{"formula": "peroxide defect (q = +2) formed by hole self-trapping in amorphous In-Zn oxide with In:Zn = 5:1", "case": "in a few-Å radius around an O site at the VB edge, original nearest neighbors Zn 1.90 Å, In 2.09 Å, In 2.22 Å", "xc": "r2SCAN", "remark": "a learned potential made the glass; not checked against measurements, and a related check on crystals missed; a single hole may be bound too weakly; one site in one model", "effective correlation energy U_eff [eV]": -0.41}
{"formula": "amorphous indium gallium zinc oxide (In:Ga:Zn = 3:2:1 in atomic ratio) with interstitial oxygen", "case": "at a site where it rests at charge 0 as a peroxide ion, with O bonded to In at 2.14 Å, In at 2.14 Å, and O bonded to Zn at 1.96 Å, In at 2.24 Å, Zn at 2.30 Å", "xc": "DD-PBE0", "remark": "a learned potential made the glass; not checked against measurements, and a related check on crystals missed; a single hole may be bound too weakly; one site in one model", "effective correlation energy U_eff [eV]": -0.14}
{"formula": "peroxide defect (q = +2) formed by hole self-trapping in amorphous In-Ga oxide with In:Ga = 3:1", "case": "within a few Å of an O site at EV, initial d(O–In) = 2.05, 2.14, 2.19 Å", "xc": "HSE06", "remark": "a learned potential made the glass; not checked against measurements, and a related check on crystals missed; a single hole may be bound too weakly; one site in one model; a lower form of another sort isn't counted", "effective correlation energy U_eff [eV]": -1.79}
{"formula": "interstitial H near the interface of SiO2 on Si(001) under 1.5% biaxial compression", "case": "bonded to 2 Si (charge +1) or 1 Si (charge -1), 8.3 Å into Si from interface 1", "xc": "TASK", "remark": "one site in one model; the same calculation in HSE06 missed its lab check", "U_eff = E(q+1) + E(q−1) − 2E(q) at q = 0 [eV]": -0.13}